First-principles data

At the PET-OMat-S (machine-learned potential) level, trigonal ordered MgS0.5Te0.5 (P3m1, trigonal) (-3% uniaxial deformation along [0001]) shows an average volume per atom of 28.1 Å^3/atom.
At the r²SCAN level, orthorhombic Ni2CoFe6Si3 (Imm2, orthorhombic) shows an average nearest-neighbor distance around Ni (CN = 8) of 2.441 Å.
According to SevenNet-0+D3(BJ) (machine-learned potential), GaSeBr (P21/m) (remark: doubtful: it relaxed to a cell whose proportions differ from the given one's by over 8%) has an average volume per atom of 28.0 Å^3/atom.
According to Stillinger-Weber (force field), orthorhombic ordered Hg0.25Zn0.75Se0.25Te0.75 (Amm2, orthorhombic) has a B0 of 63 GPa.